Calculated properties

| Compound | Space group | System | Functional | Remark | Result |
|---|---|---|---|---|---|
| Nb<sub>2</sub>O<sub>6</sub>Sn | #15 | (001) face, t<sub>film</sub> = 5.6 Å | optPBE-vdW | doubtful: it includes the strain energy of another functional's geometry | surface energy γ 0.5 J/m2 |
| layered LiO<sub>2</sub>Rh | #166 | Mg atom occupying a Li lattice site (Mg<sub>Li</sub>), 1-in-13 replacement | WC | doubtful: the moment doesn't fit the electron count, so bands are partly filled on this k-mesh | theoretical largest gap near E<sub>F</sub> 1.187 eV; theoretical E<sub>gap</sub> (HOMO-LUMO) 0.000 eV |
| C<sub>4</sub>O<sub>4</sub>Pb | #141 | neutral C-site vacancy (V<sub>C</sub>) (2-fold site), 36 atoms per supercell, pure elements as reference | DFT (LDA) | doubtful: it includes the strain energy of another functional's geometry | defect formation enthalpy ΔH<sub>f</sub> 1.6 eV |
| AgAuS | #11 | neutral Au-site vacancy (V<sub>Au</sub>), 36 atoms per supercell, pure elements as reference | SevenNet-l3i5+D3(BJ) (machine-learned potential) | - | defect formation enthalpy ΔH<sub>f</sub> 0.4 eV |
| In<sub>5</sub>PdY<sub>3</sub> | #189 | - | hybrid DFT (HSE06) | - | density of electronic states g(E) within roughly 0.4 eV on either side of the Fermi level 0.249 states/eV per atom |
| C<sub>2</sub>Ga<sub>2</sub>MnV<sub>3</sub> | #156 | neutral Mn-site vacancy (v<sub>Mn</sub>), periodic cell with 32 atoms | DFT (r2SCAN) | - | average displacement of first-nearest-neighbor atoms away from the defect site 0.029 angstrom; maximum atomic displacement in the host lattice 0.075 angstrom |
| Cu<sub>3</sub>InO<sub>2</sub> | #64 | - | r²SCAN+rVV10 | - | E<sub>form</sub> -0.5 eV per atom |
| β-W-type InNb<sub>3</sub> | - | Re atom occupying an In lattice site (Re<sub>In</sub>), 1-in-8 replacement | PET-MAD-S 1.6 (machine-learned potential) | - | energy of substitution -0.4 eV |